Computed values

Task: estimate the r²SCAN shifted to the HSE06 gap result for Zn6O(BO3)3(OH) (R3c, rhombohedral).
Answer: direct absorption onset at α = 1 μm⁻¹ 4.98 eV, calculated onset–gap separation (E_onset − E_gap) 0.22 eV, direct absorption onset at α = 10 μm⁻¹ 6.08 eV, direct contribution to the absorption coefficient at 589 nm 0.00 per μm and photovoltaic efficiency limit of a 0.5 μm film from direct optical transitions 0.0 %

Q: What does DFT-r2SCAN give for Y3Mg3Rh2Zn (P-62m, hexagonal)?
A: The perceptual lightness L* is 82, the CIELAB a* is 0.00, the CIELAB yellow-blue coordinate b* is 0.00 and the C* (CIELAB color) is 0.00.

Task: estimate the r²SCAN shifted to the HSE06 gap result for NaIn(AsO4)F (C2/c).
Answer: n∞ 1.67, optical dielectric constant 2.78, RI at 589 nm 1.69, optical anisotropy Δn in the long-wavelength limit 0.026, birefringence value (Δn) at λ = 589 nm 0.028 and V-number 48

Task: estimate the DFT-r2SCAN result for Sb2(SO4)3 (R-3c).
Answer: average Bader charge of Sb 2.17 e, average Bader charge of S 4.08 e and average Bader charge of O -1.38 e

Task: estimate the DFT-r2SCAN result for LaPdCuAl5 (Imm2).
Answer: Cu 3d orbital occupancy per atom 9.7, barycentre of the filled part of the Cu 3d band referenced to the Fermi energy -4.16 eV, Al 3p orbital occupancy per atom 2.2 and barycentre of the filled part of the Al 3p band referenced to the Fermi energy -3.58 eV

Q: What does DFT-r2SCAN give for Ir3Ge2P2 (P21/c, monoclinic)?
A: The formation energy from the elements is -0.5 eV/atom.

Q: What does DFT-r2SCAN give for Nb2CoIr5 (Amm2)?
A: The maximum local spin magnetic moment μ_spin within a sphere is 1.60 Bohr magnetons.

Q: What does DFT-r2SCAN give for Sb-121 Moessbauer spectrometry of Zr4CSb2N (P-3m1, trigonal)?
A: The isomer shift at Sb nuclei (InSb standard) is 0.64 mm/s, the e²qQ for Sb is 6.86 mm/s, the Vzz at the Sb nucleus is -15.7 ×10²¹ V/m² and the η of the EFG at Sb is 0.00.

Q: What does DFT-r2SCAN give for Sc5HfN4 (C2/m, monoclinic)?
A: The real permittivity ε′ at 633 nm is -1.6 and the imaginary permittivity ε″ at 633 nm is 11.

Q: What does r²SCAN+rVV10 give for Ca3Zn2Sb4 (C2/m, monoclinic)?
A: The formation energy from the elements is -0.7 eV/atom.

Q: What does r²SCAN+rVV10 give for Na4CaGe2Se6 (C2)?
A: The electron band mass is 0.72 m₀.

Q: What does r²SCAN+rVV10 shifted to the HSE06 gap give for LaSb3Te6 (P21/m, monoclinic)?
A: The calculated onset–gap separation (E_onset − E_gap) is 0.22 eV, the direct absorption onset at α = 10 μm⁻¹ is 1.45 eV, the direct contribution to the absorption coefficient at 589 nm is 40 per μm and the photovoltaic efficiency limit of a 0.5 μm film from direct optical transitions is 23.6 %.